## CH2C(O)CCO adsorbed on Ir(211)
rev-vdW-DF2 results
shortest bond from adsorbate C to surface Ir: 2.06 Å
shortest bond from adsorbate O to surface Ir: 2.05 Å
longest C-H bond length within the adsorbate: 1.10 Å
longest C-C bond length within the adsorbate: 1.49 Å
longest C-O bond length within the adsorbate: 1.32 Å